Calculated properties

[SevenNet-0 (machine-learned potential)] orthorhombic MoCuAl in Fmmm, #69 (remark: doubtful: it relaxed to a cell whose proportions differ from the given one's by over 8%): softest optical mode frequency at q = 0 (negative if unstable) = 39.38 cm⁻¹
[DFT-PBEsol] orthorhombic BeZn₃S₂Se₂ in Cmm2, #35, (001)-plane biaxial strain: +1%, cell clamped out of plane: softest optical mode frequency at q = 0 (negative if unstable) = 79.79 cm⁻¹, orientationally averaged electronic relative permittivity εr,∞ = 6.463, directionally averaged long-wavelength refractive index = 2.542
[DFT-HSE06] CaAlF6 in Fm-3m, +1.5% uniaxial strain along [111]: softest optical mode frequency at q = 0 (negative if unstable) = 50.73 cm⁻¹
[DFT-PBEsol] monoclinic InAu₂Sb in Pm, #6, uniaxial strain ε = -0.75% along [010]: softest optical mode frequency at q = 0 (negative if unstable) = 39.99 cm⁻¹
[r2SCAN+rVV10] orthorhombic SnTe in Pnma, #62, under biaxial strain of -2% in the (100) plane: softest optical mode frequency at q = 0 (negative if unstable) = 20.37 cm⁻¹
[DFT-r2SCAN] trigonal Pb₂SnSe₂Te in P3̄m1, #164, under biaxial strain of +4.5% in the (101̄0) plane: softest optical mode frequency at q = 0 (negative if unstable) = -74.00 cm⁻¹
[DFT-PBEsol] monoclinic YNbO₄ in P2/c, #13, uniaxial strain ε = -2.4% along [100]: softest optical mode frequency at q = 0 (negative if unstable) = 136.4 cm⁻¹
[DFT-HSE06] TaNi2Si2 in I4/mmm: softest optical mode frequency at q = 0 (negative if unstable) = 135.8 cm⁻¹
[DFT-PBEsol] tetragonal TaFeRh₂ in P4/mmm, #123, at the lattice parameters of TaRuRh₂: softest optical mode frequency at q = 0 (negative if unstable) = 122.4 cm⁻¹
[DFT-PBEsol] cubic KTaO₃, relaxed from Pm-3m: softest optical mode frequency at q = 0 (negative if unstable) = 49.66 cm⁻¹
[DFT-r2SCAN] 4H-Ag, under biaxial strain of -2% in the (0001) plane: softest optical mode frequency at q = 0 (negative if unstable) = 45.73 cm⁻¹
[DFT-HSE06] monoclinic HgZnCdSe₃ in Cc, #9: softest optical mode frequency at q = 0 (negative if unstable) = 30.21 cm⁻¹
[DFT-r2SCAN] ramsdellite TiO₂ in Pnma, #62, P = 10 GPa: softest optical mode frequency at q = 0 (negative if unstable) = 102.0 cm⁻¹
[DFT-PBEsol] MgHgGe2As4 in I-4, +1.2% uniaxial strain along [001]: softest optical mode frequency at q = 0 (negative if unstable) = 37.16 cm⁻¹
[DFT-r2SCAN] rhombohedral YScIn₂N₄ in R3̄m, #166: softest optical mode frequency at q = 0 (negative if unstable) = 87.24 cm⁻¹, isotropic average of the lattice thermal conductivity tensor at 300 K = 9.585 W/mK, lattice thermal conductivity κ⊥ (normal to c) at 300 K = 10.93 W/mK, κL,c(300 K) = 6.898 W/mK, κl,avg (300 K, no isotope scattering) = 9.594 W/mK
[DFT-r2SCAN] Ca2MgSe3 in P-3m1, on the lattice of Ca2MgS3: softest optical mode frequency at q = 0 (negative if unstable) = 117.2 cm⁻¹, orientationally averaged electronic relative permittivity εr,∞ = 5.612, directionally averaged long-wavelength refractive index = 2.369, optical birefringence (extraordinary minus ordinary) = 0.008